Computed values

## K3Mg2Cl6F (I4/mmm)
r²SCAN+rVV10 shifted to the HSE06 gap results
direct-transition absorption onset at α = 1 × 10⁴ cm⁻¹: 6.74 eV
calculated absorption threshold measured from the band-gap energy: 0.21 eV
direct-transition absorption onset at α = 10 × 10⁴ cm⁻¹: 7.48 eV
linear absorption coefficient (direct transitions, 589 nm): 0.00 per μm
ideal PCE at 0.5 μm absorber thickness (direct transitions only): 0.0 %

## FrBeF3 (Pnma)
r²SCAN results
atomic volume: 19.3 Å³/atom

## BaSr2In6O12 (P-6)
r²SCAN results
shear modulus μ: 64.6 GPa
Young's modulus E: 168 GPa
Poisson's coefficient ν: 0.30
density: 6.91 g/cm³
B: 142 GPa
universal elastic anisotropy index: 0.11

## Ra2InNbO6 (Fm-3m)
r²SCAN results
ΔE_f: -2.82 eV/atom